Q: What does TASK give for NiGe (10-10) (P6/mmm) (14.3 Å thick layer) (remark: doubtful)?
A: The work function is 4.24 eV.

Q: What does r2SCAN give for Ca2CuGe2 (010) (C2/m) (8.6 Å thick layer)?
A: The work function is 3.29 eV.

Q: What does PBEsol give for ordered Sn0.5Ge0.25Si0.25 (10-10) (P-3m1) (slab thickness 11.0 Å, H-passivated)?
A: The work function is 4.20 eV.

Q: What does PBEsol give for ScZr2Au6 (100) (C2/m) (8.6 Å thick layer)?
A: The work function is 3.83 eV.

Task: estimate the rVV10 result for a sheet of Ti3Se2 (I4/mmm) (1 layer).
Answer: work function 4.41 eV

Q: What does HSE06 give for Au2Ag8In (001) (C2/m) (12.5 Å thick layer)?
A: The work function is 4.11 eV.

Task: estimate the r2SCAN result for ScRhCoSi2 (100) (I-4m2) (5.8 Å thick layer).
Answer: work function 4.49 eV

Q: What does HSEsol give for a (010) thin film of Cu2GeTe3 (slab thickness of about 13 Å) (remark: doubtful: this k-mesh is coarse for a metal)?
A: The work function is 4.84 eV.

Task: estimate the r2SCAN result for a (001) thin film of Au3Cu2 (~13 Å thick ({111} of the parent tetragonal lattice), outermost Au replaced by Zn).
Answer: work function 4.57 eV

Task: estimate the PBEsol result for the (110) surface of VMn5Ga4 (P4/mmm) (6.0 Å film) (remark: doubtful).
Answer: work function 4.79 eV

Q: What does SOGGA give for Y4RuNi3 (110) (P4/mmm) (7.1 Å thick layer)?
A: The work function is 3.46 eV.

Task: estimate the r2SCAN result for Ti4VGa3 (101) (I4/mcm) (11.0 Å thick layer) (remark: doubtful).
Answer: work function 3.93 eV